WC predicts that the (010) face of Sn3AgNi3 (Cm) (6.1 Å film) (remark: doubtful: it includes the strain energy of another functional's geometry) has a surface energy per unit area of 1.3 J/m^2.